Simulation summary

* Au₄SiBi (space group Cmcm): r2SCAN calculated electronic band gap Eg with SOC included 0.00 eV
* potassium hexachlorotantalate(IV) (space group Fm3̄m): r²SCAN+rVV10 magnetic moment per atom 0.11 μB per atom
* C₈H₁₅ClN₂O (space group P1̄): r2SCAN electronic band gap at the r2SCAN level without SOC 4.33 eV
* Ru₃Al₂Si₃ (space group P1̄): r2SCAN modulus of rigidity 120 GPa, E 299 GPa, lateral contraction ratio ν 0.25, mass per unit volume 6.58 g/cc, bulk modulus 198 GPa, Ranganathan–Ostoja-Starzewski anisotropy index 0.11
* Cs₂Au₃H₆ (space group C2/m): r2SCAN interband part of Im ε(ω) at a photon energy of 3 eV 2.8, interband part of Im ε(ω) at a photon energy of 5 eV 2.9
* Ta₂NbSe₄S₂ (space group P3m1): r²SCAN+rVV10 n(Ta 5d) per atom summed over filled states 3.9, n(Nb 4d) per atom summed over filled states 3.9, n(Se 4p) per atom summed over filled states 4.3, centre of gravity of the occupied Se 4p states with respect to the Fermi energy -3.12 eV, n(S 3p) per atom summed over filled states 4.4, centre of gravity of the occupied S 3p states with respect to the Fermi energy -3.20 eV
* MoTeO₆ (space group R3̄): r2SCAN electric field gradient (EFG) Vzz at oxygen nuclei 11.5 ×10²¹ V/m², quadrupole asymmetry parameter for oxygen 0.05, absolute value of the nuclear quadrupole coupling constant of oxygen 7.15 MHz, maximum oxygen nuclear quadrupole resonance (NQR) frequency 2.14 MHz
* Au2AgAl (space group P4/mmm): r2SCAN interband part of Im ε(ω) at a photon energy of 0.5 eV 22, interband part of Im ε(ω) at a photon energy of 0.75 eV 37, interband part of Im ε(ω) at a photon energy of 1 eV 41, interband part of Im ε(ω) at a photon energy of 1.25 eV 40, interband part of Im ε(ω) at a photon energy of 1.5 eV 31, interband part of Im ε(ω) at a photon energy of 2 eV 17
* vanadium diphosphide (space group C2/m): r2SCAN abs. cross section per particle volume (small sphere in water, 400–700 nm) 6.3 μm²/μm³, abs. cross section per particle volume (small sphere in water, 700–1350 nm) 2.9 μm²/μm³
* K2Pb2Te2S (space group C2/m): r²SCAN+rVV10 me* at 13° from c 0.18 m₀, conduction-band effective mass 13° off the bc-plane normal 1.0 m₀, electron effective mass along the b axis 2.8 m₀
* Y₂CuZn (space group Fm3̄m): r2SCAN N_4d(EF) of Y in states/(eV·Y atom) 0.89, N_3d(EF) of Cu in states/(eV·Cu atom) 0.13, N_3d(EF) of Zn in states/(eV·Zn atom) 0.010
* V₂OF₅ (space group P1): r²SCAN+U m*_DOS (electrons) 12 m₀, Nc at 300 K 9.9e+20 per cm³, energy offset of the next same-spin conduction band 0.37 eV, energy offset to the CBM of the other spin channel 1.01 eV, hole effective mass 6.9 m₀, effective hole mass for density of states calculations 7.8 m₀
* FeCoRuAl (space group F4̄3m): r2SCAN interband part of Im ε(ω) at a photon energy of 3 eV 22, interband part of Im ε(ω) at a photon energy of 5 eV 7.1
* Ga₂CrS₄ (space group P1̄): r²SCAN+rVV10 effective hole mass for density of states calculations 5.1 m₀, effective density of states in the valence band at 300 K 2.9e+20 per cm³, valence-band separation Ev1 − Ev2 within the VBM spin channel 1.23 eV
* Ba2Sr2La2Cu6O13 (space group Fmm2): HSE06 maximum magnitude of the atomic-sphere moment μ(Cu) 0.69 μB
* Fe₅O₃F₇ (space group C2): r²SCAN+U E_above_hull 43 meV atom⁻¹, mass per unit volume 4.44 g/cc
* Cs2TlUCl8 (space group P2/m): r²SCAN+U net magnetization 0.025 T
* Fe₅CoRh₂ (space group I4/mmm): r2SCAN magnetic moment at the Co site 1.98 μB, magnetic moment at the Rh site 0.98 μB
* VRh₄Zn₃ (space group Pmmm): r2SCAN N_3d(EF) of V in states/(eV·V atom) 1.03, N_4d(EF) of Rh in states/(eV·Rh atom) 0.52, N_3d(EF) of Zn in states/(eV·Zn atom) 0.015
* Sr₂ZrF₈ (space group C2/m): r2SCAN absolute value of the nuclear quadrupole coupling constant of zirconium 55.3 MHz, maximum zirconium nuclear quadrupole resonance (NQR) frequency 15.4 MHz
* MgMnSnS₄ (space group Imma): r2SCAN average volume per atom 21.5 A^3/atom
* LaSnSe (space group I4/mmm): r²SCAN+rVV10 centre of gravity of the occupied Sn 5p states with respect to the Fermi energy -2.21 eV, n(Se 4p) per atom summed over filled states 4.5, centre of gravity of the occupied Se 4p states with respect to the Fermi energy -2.92 eV
* ZrNb₃In₂C₂ (space group P3m1): r2SCAN (remark: metallic, and in good metals electrons carry most of the heat) ratio of bulk to shear moduli (K/G) 1.60, longitudinal sound velocity 6.08 km s⁻¹, transverse sound velocity 3.55 km s⁻¹, average sound velocity 3.94 km s⁻¹, Debye temperature θD 462 K, minimum lattice thermal conductivity κ_min 1.1 W/(m·K)
* Y₂Pd₇Al₁₂ (space group P6̄): r2SCAN avg. Bader charge (Y) 1.72 e, avg. Bader charge (Pd) -3.00 e, avg. Bader charge (Al) 1.46 e